DFT results

At the G0W0 from HSE06 level, triclinic Li4NbO5 (P-1, triclinic) (start: HSE06) shows a HSE06+G0W0 band gap of 3.19 eV, a minimum spin-conserving direct band gap (HSE06+G0W0) of 3.32 eV, a CBM exchange splitting (G0W0, HSE06 starting point) of 0.00 eV and a VBM spin splitting (G0W0, HSE06 starting point) of 0.00 eV.
At the r²SCAN level, the (221) surface of LiHfNiAl (F-43m) (no spin) (remark: may be polar) shows a specific surface energy of 1.92 J m⁻².
According to r²SCAN, rhombohedral AlF3 (R3m, rhombohedral) has an electronic contribution to the dielectric constant from r2SCAN of 1.80.
At the r²SCAN level, tetragonal BaMn2O6 (P4/mmm, tetragonal) shows an E_form of -1.71 eV per atom.
According to r²SCAN+rVV10, monoclinic Al2MoO6 (P21/c, monoclinic) has a volume of 10.8 A^3/atom.
According to r²SCAN+rVV10, monoclinic In5BiSe (P21/m, monoclinic) has an E_form of -0.15 eV per atom.
According to r²SCAN+rVV10, tetragonal KTl8ScTe6 (I4/m, tetragonal) has a calculated E_g^dir of 0.85 eV.
According to GGA-PBEsol, the (102) orthorhombic CoNi surface (Pnma, orthorhombic) has a specific surface energy of 2.63 J m⁻².